Calculated properties

formula; space group; case; functional; remark; result
non-crystalline In-Zn oxide of metal composition In:Zn = 2:1; -; "O atom (bonded to 3 In and 1 Zn; 2.63 Å from the defect) at an O vacancy holding one H (charge +1; as H on metal; the missing O was bonded to 4 In and 1 Zn; nearest metals Zn at 2.1 Å, In at 2.3 Å, In at 2.3 Å, In at 2.5 Å and In at 2.7 Å)"; r2SCAN; "not checked against measurements; a learned potential made the glass; without the cell's charged background, about 0.2 eV higher per unit of positive charge; with the core hole its sign may differ"; "initial-state O 1s binding-energy shift (relative to its element's mean in the defect-free film) 0.47 eV; initial-state O 1s binding-energy shift (relative to the same atom without the defect) 0.29 eV"
conversion of aqueous [Pb(C2HO4)(H2O)2]⁺ and H2O into [Pb(C2O4)(H2O)3] and H⁺; -; ligand, in any protonation state: oxalate; r2SCAN-D4/SMD//B3LYP-D4 with 12 explicit outer waters; "the same calculation in ωB97M-V/SMD missed its lab check; the method's mean absolute error on like measurements is 2.6 log units"; pKa at 25 °C -1.8
Mo(110) with 0.5 ML O in threefold hollows, (2×1); -; one impact of a neutral 35 eV Ar atom, θ = 0°, impact point 0.1 Å from the topmost atom, O, trajectory 0.10 Å from O sitting 1.1 Å above the top and 1.65 Å from top-level Mo, T = 0 K; r2SCAN molecular dynamics; "not checked against measurements; one trajectory, not a mean"; "number of the slab's bonds left broken (between the atoms that remain, after relaxing) 4; number of new bonds in the slab (between the atoms that remain, after relaxing) 6"
monoclinic ZrO2; -; N–N defect pair (N_O–N_O), defect charge +3, S = 1/2, O positions (3 × Zr, d_avg = 2.09 Å) and (3 × Zr, d_avg = 2.09 Å), ~C1 point symmetry; r2SCAN on HSE06 geometries; -; "net spin on all the N atoms 0.76 electrons; net spin on all the O atoms 0.12 electrons; net spin on all the Zr atoms 0.12 electrons"
reaction Ir(acac)3* → Ir(acac)2* + acac* on Ir(211) precovered with 1.1 acac per nm²; -; 1.82 nm² cell, acac: acetylacetonate; harmonic transition-state theory on r2SCAN+rVV10//rev-vdW-DF2; "the same calculation in rev-vdW-DF2 missed its lab check on clean surfaces' barriers; DFT didn't follow the whole path; may be too fast, as any rise to the separated fragments isn't counted"; "log10 of the forward rate constant in s⁻¹ (200 °C) -0.2; log10 of the forward rate constant in s⁻¹ (300 °C) 2.1; log10 of the forward rate constant in s⁻¹ (400 °C) 3.8"
gas-phase ion-pair formation e⁻ + SbCl3(PMe3) → SbCl2(PMe3)⁺ + Cl⁻ + e⁻; -; -; r2SCAN-D4//ωB97X-D3(BJ); not checked against measurements; thermochemical threshold energy at 0 K 5.68 eV
Cu interstitial near the SiO2/Si3N4 interface; -; 0.5 Å into the amorphous SiO2 from interface 2, bonded to 2 N + 2 O at charge +2, bonded to 1 N + 1 O + 2 Si at charge -1; HSE06; "one site in one model; shallow levels aren't counted; its depth differs with its charge"; "stable charge with the Fermi level at the VBM of amorphous Si3N4 1 e; stable charge with the Fermi level at the CBM of amorphous Si3N4 -1 e"
the reaction Al(CH3)2Cl* → Al(CH3)2* + Cl* on Al/Co-terminated CoAl(110) precovered with 6.6 CH3 per nm²; -; 0.91 nm² cell; optB88-vdW//rev-vdW-DF2; "the same calculation in rev-vdW-DF2 missed its lab check on clean surfaces' barriers; the layer rearranges into a higher form than its reference, and a lower one may exist; an adsorbed state may be short-lived; the barrier may be too high, as the path starts above the reactants' lowest state; the saddle has no imaginary mode on a rigid slab"; "activation barrier from the adsorbed reactant 0.73 eV; reverse activation barrier from the separately adsorbed products 0.68 eV"
hexagonal NbN; P-6m2, #187; substitutional Sc on the Nb site, rich limits from the elemental reference phases or the onset of spontaneous vacancy formation, neglecting secondary compound phases; RPBE on r2SCAN geometries; not checked against measurements; "solution energy (Nb-rich, Sc from bulk Sc) -0.10 eV; solution energy (N-rich, Sc from bulk Sc) -2.01 eV"
non-crystalline In-Ga oxide of metal composition In:Ga = 1:2; -; "O atom (bonded to 2 In and 1 Ga; 2.41 Å from the defect) at an O vacancy with one H 2.7 Å away (charge -1; as H on metal; the missing O was bonded to 1 In and 2 Ga; the metals nearest to the vacant site are Ga at 0.8 Å, In at 2.3 Å, Ga at 2.8 Å, Ga at 3.2 Å and Ga at 3.5 Å)"; HSE06 on r2SCAN geometries; "such values missed their lab check; a learned potential made the glass; metals trap two of the electrons, and in HSE06 such forms are almost never as stable as charge +1"; quadrupole coupling C_Q of ¹⁷O -3.77 MHz
gaseous CoCp(vtms); -; name: (cyclopentadienyl)(vinyltrimethylsilane)cobalt; binary-encounter-Bethe (BEB) theory on G0W0 levels//ωB97X-D3(BJ); not checked against measurements; "total electron-impact ionization cross section at 8 eV 0.0964 Å²; total electron-impact ionization cross section at 10 eV 0.863 Å²; total electron-impact ionization cross section at 12 eV 2.26 Å²; total electron-impact ionization cross section at 15 eV 5.65 Å²; total electron-impact ionization cross section at 20 eV 12.9 Å²; total electron-impact ionization cross section at 30 eV 23.6 Å²"
amorphous In-Ga-Zn oxide (In:Ga:Zn = 4:1:1); -; O atom (bonded to 3 In at 2.09 to 2.11 Å), defect-free, quenched sample 5; r2SCAN with semicore states; "such values missed their lab check; a learned potential made the glass"; quadrupole coupling C_Q of ¹⁷O 4.55 MHz